DFT results

r2SCAN meta-GGA gives NaTa6Nb4S4 (space group P4/mmm) a heat of formation of -0.7 eV/atom.
r2SCAN meta-GGA predicts that Y5Si3H (space group P63/mcm) has a modulus of rigidity of 61 GPa and an elastic modulus (E) of 146 GPa.
r2SCAN meta-GGA gives the (010) facet of PdPtIn2 (space group Cmcm) a work function Φ of 4.4 eV.
r2SCAN meta-GGA gives HfW4C5 (space group P63/mmc) a modulus of rigidity of 265 GPa and an elastic modulus (E) of 641 GPa.
HSE06 hybrid DFT predicts that Rb2NaInAs2 (space group Ibam) has a computed smallest direct gap of 1.40 eV and a bandgap calculated with spin–orbit coupling (SOC) of 1.28 eV.
r2SCAN meta-GGA gives Mo3C2 (space group R-3c) a ρ of 8.86 g/cm3, a decomposition energy (negative if stable) of 75 meV per atom, a cohesive energy per atom of 6.48 eV/atom and a total DOS at the Fermi energy of 0.75 per eV per atom.
r2SCAN meta-GGA predicts that LiAgAl2TiSi3O12 (space group P21) has a modulus of rigidity of 24 GPa and an elastic modulus (E) of 65 GPa.
HSE06 hybrid DFT predicts that Ba3Tm4O9 (space group R32) (remark: 4f moments left out) has a total magnetic moment per atom of 0.0 Bohr magnetons per atom.
r²SCAN+rVV10 gives CdAs2 (space group I4122) a ρ of 5.83 g/cm3, a decomposition energy (negative if stable) of -25 meV per atom and a cohesive energy per atom of 2.62 eV/atom. When it is measured, the density is 5.8 g/cm³ (directly measured).
r2SCAN meta-GGA gives Ca4TiSnGe4F30 (space group R-3) a modulus of rigidity of 16 GPa and an elastic modulus (E) of 32 GPa.
HSE06 hybrid DFT predicts that Ca8Gd15AuO32 (space group C2/m) has a ρ of 6.13 g/cm3 and a decomposition energy (negative if stable) of 86 meV per atom.
r2SCAN meta-GGA gives the (0001) facet of gurimite (Ba3V2O8) an ionization potential (IP) of 4.7 eV.